r²SCAN run on La2PaO3Te2 (P4/nmm, tetragonal) finished: cell volume per atom = 21.9 Å³/atom